compound & case & functional & remark & result \\
\hline
hydroxylated monoclinic ZrO2(-111), with 4.5 bridging OH per nm² & reaction C4H9S* → C4H8 + S* + H* at a full inhibitor layer of butanethiol (bound by BuSH + OH* → C4H9S* + H2O; 3.0 per nm²), 1.33 nm² cell & r²SCAN+rVV10 & - & d$_{TS}$(H–O) of the bond formed in the reaction 1.01 Å; S–C separation at the saddle point for the bond that breaks 2.36 Å; C–H separation at the saddle point for the bond that breaks 1.87 Å; lower limit of the transition-state imaginary frequency 292 1/cm \\
Pbcn HfO$_{2}$ (101) slab in vacuum (8 cation layers) & orientation given for a 4.9 × 5.7 × 5.2 Å bulk cell, each surface carrying 3 adsorbed H$_{2}$O per 41 Å² & r²SCAN+rVV10 & the same calculation in HSE06 missed its lab check; sensitive to the arrangement of H; the k-mesh can miss a band edge & ionisation potential from the bulk valence band maximum averaged over the two faces 6.88 eV \\
gas-phase silylation reaction SiF$_{4}$ + Si$_{2}$H$_{6}$ → SiH$_{3}$SiF$_{3}$ + SiH$_{3}$F & - & ωB97M-V//ωB97X-D3(BJ) & not checked against measurements & H(products) − H(reactants) at 298 K 26.7 kJ mol⁻¹; Gibbs free energy of reaction at 100 °C and 1 bar 19.4 kJ mol⁻¹; Gibbs free energy of reaction at 200 °C and 1 bar 18.0 kJ mol⁻¹; Gibbs free energy of reaction at 300 °C and 1 bar 16.6 kJ mol⁻¹; Gibbs free energy of reaction at 400 °C and 1 bar 15.3 kJ mol⁻¹ \\
the gas-phase dissociative electron attachment e⁻ + MoCpMe → MoCp + CH3⁻ & - & ωB97M-V//ωB97X-D3(BJ) & not checked against measurements & thermochemical threshold at 0 K 2.98 eV \\